We ran r²SCAN on NaIrGe₄ in I4/mcm (no spin) and found that its energy of formation is -0.1 eV per atom. When CsClO₃ in R3m is calculated with r²SCAN, the energy of formation is -0.8 eV per atom. In the lab, it shows a formation enthalpy of -94.6 kcal/mol (298 K).